Computed values

The vacancy–Be complex (V_As–Be_Ga) in cubic GaAs (net magnetization 0 μB (q = +2), 1 μB (q = +1)) was studied in HISS (remark: one charge is never the lowest (negative U); such values missed their lab check), where its vertical transition energy for radiative electron capture, initial charge state +2 equals 0.64 eV, its vertical absorption energy for exciting an electron from the defect at charge +1 to the conduction band equals 1.46 eV, its vertical photoluminescence energy for hole capture at charge +1 equals 0.26 eV and its vertical absorption energy for exciting a valence band electron to the defect at charge +2 equals 1.07 eV. An As-vacancy complex (V_Ge–As_Ge) in diamond-cubic Ge (#227) (net magnetization 1 μB (q = 0), 0 μB (q = -1)) was studied in DD-r²SCAN (remark: the spin is unsure; depends on the cell's size; such values missed their lab check), where its vertical transition energy for radiative electron capture, initial charge state 0 equals 0.45 eV, its vertical absorption energy for exciting an electron from the defect at charge -1 to the conduction band equals 0.59 eV, its vertical photoluminescence energy for hole capture at charge -1 equals 0.11 eV and its vertical absorption energy for exciting a valence band electron to the defect at charge 0 equals 0.25 eV. Within HSE06, Zn on Zr's site in monoclinic ZrO2 (P21/c) (net spin 1 μB at charge -1 and 0 μB at charge -2) (remark: one charge is never the lowest (negative U); such energies were too low in their lab check) is found to have a vertical transition energy for radiative electron capture, initial charge state -1 of 2.76 eV. Within HSE06, Sn on Ga's site next to a vacancy of Ga in InGaZnO4 (P2/m) (with its cations ordered, net spin 1 μB at charge -1 and 0 μB at charge -2) (remark: one charge is never the lowest (negative U); such energies were too low in their lab check) is found to have a vertical transition energy for radiative electron capture, initial charge state -1 of 0.53 eV, a vertical absorption energy for exciting an electron from the defect at charge -2 to the conduction band of 2.46 eV, a vertical photoluminescence energy for hole capture at charge -2 of 0.56 eV and a vertical absorption energy for exciting a valence band electron to the defect at charge -1 of 2.48 eV. Ta at an interstitial site in α-Al₂O₃ (#167) (net magnetization 1 μB (q = +4), 0 μB (q = +3)) was studied in r2SCAN (remark: the same atoms are lower as another defect; an unsure charge correction; such energies were too low in their lab check), where its vertical transition energy for radiative electron capture, initial charge state +4 equals 1.89 eV, its vertical absorption energy for exciting an electron from the defect at charge +3 to the conduction band equals 5.66 eV, its vertical photoluminescence energy for hole capture at charge +3 equals 1.49 eV and its vertical absorption energy for exciting a valence band electron to the defect at charge +4 equals 5.26 eV. The Se–Al complex (Se_Si–Al_Si) in c-Si (net magnetization 0 μB (q = +1), 1 μB (q = 0)) was studied in DD-r²SCAN (remark: such values missed their lab check), where its vertical transition energy for radiative electron capture, initial charge state +1 equals 0.24 eV, its vertical absorption energy for exciting an electron from the defect at charge 0 to the conduction band equals 0.35 eV, its vertical photoluminescence energy for hole capture at charge 0 equals 0.80 eV and its vertical absorption energy for exciting a valence band electron to the defect at charge +1 equals 0.90 eV. Within HSE06, Re on Al's site in wurtzite AlN (P63mc) (net spin 4 μB at charge 0 and 5 μB at charge -1, in a metastable form at charge 0) (remark: such energies were too low in their lab check) is found to have a vertical transition energy for radiative electron capture, initial charge state 0 of 0.71 eV, a vertical absorption energy for exciting an electron from the defect at charge -1 to the conduction band of 2.50 eV, a vertical photoluminescence energy for hole capture at charge -1 of 3.09 eV and a vertical absorption energy for exciting a valence band electron to the defect at charge 0 of 4.89 eV. Within DD-r²SCAN, an Ir-on-In substitution in cubic In₂O₃ (6-fold O-coordinated In site, mean distance 2.18 Å, total magnetic moment 2 μB for q = +2 and 1 μB for q = +1) (remark: such values missed their lab check) is found to have a vertical transition energy for radiative electron capture, initial charge state +2 of 1.08 eV and a vertical absorption energy for exciting an electron from the defect at charge +1 to the conduction band of 2.70 eV. The vacancy–Ti complex (V_O–Ti_Hf) in monoclinic HfO₂ (#14) (at the O site with 3 Hf neighbors (average distance 2.08 Å), spin moment 2 μB in the 0 charge state and 1 μB in the -1 charge state, with the -1 charge state in a metastable structure) was studied in r2SCAN (remark: the spin is unsure; the host also self-traps holes; such energies were too low in their lab check), where its vertical photoluminescence energy for hole capture at charge -1 equals 2.79 eV and its vertical absorption energy for exciting a valence band electron to the defect at charge 0 equals 4.55 eV. Within HISS, a Re-on-Ti substitution in tetragonal TiSrO₃ (net magnetization 2 μB (q = +1), 3 μB (q = 0)) (remark: depends on the cell's size; may include a distortion of the host itself; such values missed their lab check) is found to have a vertical transition energy for radiative electron capture, initial charge state +1 of 0.20 eV, a vertical absorption energy for exciting an electron from the defect at charge 0 to the conduction band of 2.27 eV, a vertical photoluminescence energy for hole capture at charge 0 of 1.78 eV and a vertical absorption energy for exciting a valence band electron to the defect at charge +1 of 3.86 eV. Within HISS, a F-on-O substitution in cubic Y₂O₃ (total magnetization (μB): 1 for q = 0, 0 for q = -1, metastable minimum for q = -1) (remark: a lower electronic state was found; the host also self-traps holes; such values missed their lab check) is found to have a vertical photoluminescence energy for hole capture at charge -1 of 5.31 eV. Within r2SCAN, a vacancy of Si next to interstitial H in zinc-blende SiGe (F-43m) (an ordered alloy, net spin 1 μB at charge 0 and 2 μB at charge -1) (remark: the spin is unsure; such energies were too low in their lab check) is found to have a vertical transition energy for radiative electron capture, initial charge state 0 of 0.40 eV, a vertical absorption energy for exciting an electron from the defect at charge -1 to the conduction band of 0.56 eV, a vertical photoluminescence energy for hole capture at charge -1 of 0.22 eV and a vertical absorption energy for exciting a valence band electron to the defect at charge 0 of 0.37 eV.